DFT results

* second transition state for Hf–O bond cleavage in the HfO2 cluster model HfF3-OHf(OH)3 by HF and H3O⁺ in aqueous solution, 3 further explicit waters, etchant at 1 mol/L, its parts already together, a path on which the metal first binds the new group; at this point: Hf-O breaks: B3LYP-D4/C-PCM length of the Hf–O bond to the leaving group 2.902 Å, absolute value of the imaginary frequency 92 cm⁻¹
* prereaction complex for gas-phase formation of Hf(CH3O)(OH)3 and CH3OH from Hf(CH3O)2(OH)2 and H2O by protonolysis, singlet: ωB97X-D3(BJ) Hf–O distance (bond broken in the reaction) 1.99 Å, Mayer bond order of the reaction's scissile Hf–O bond 0.88, H–O distance (bond broken in the reaction) 0.97 Å, Mayer bond order of the reaction's scissile H–O bond 0.95, d(Hf–O) for the bond formed by the reaction 2.41 Å, Mayer bond order for the hafnium–oxygen bond established in the course of the reaction 0.32
* first transition state (TS1) along the pathway by which HF breaks the Hf–O bond of Hf(OH)3-OHf(OH)3 (a cluster representing HfO2) in water, 6 further explicit waters, etchant at 1 mol/L, a path on which the metal first binds the new group; at this point: Hf-F forms: B3LYP-D4/C-PCM length of the Hf–O bond to the leaving group 2.181 Å, absolute value of the imaginary frequency 116 cm⁻¹, internuclear distance of the nascent Hf–F bond 2.884 Å, ∠(incoming group···central atom–leaving group) 77 °